[BEEF-vdW + harmonic transition-state theory on rescaled rev-vdW-DF2 geometries and vibrations] outward diffusion of N at the stepped Ir(211) surface, the most weakly bound atom of an adsorbed layer of 9.6 N atoms/nm² (7 per cell), with the others left on the surface, from its most stable site 2.15 to 4.3 Å deep to that up to 2.15 Å deep (remark: not checked against measurements): log10 of the rate constant in s⁻¹ (200 °C) = -0.8, log10 of the rate constant in s⁻¹ (300 °C) = 1.7, log10 of the rate constant in s⁻¹ (400 °C) = 3.4
[DFT-r2SCAN] vacant O site with NH introduced, near the interface of amorphous Al2O3 on amorphous InGaZnO4, 0.2 Å from interface 1 on the amorphous InGaZnO4 side (remark: one site in one model; the glass itself may hold the carrier; the passivant doesn't stay bonded at the defect; includes a wider rearrangement of the stack; an unsure charge correction; the same calculation in HSE06 missed its lab check): transition level above valence band of amorphous InGaZnO4 (+6/+5) = 0.50 eV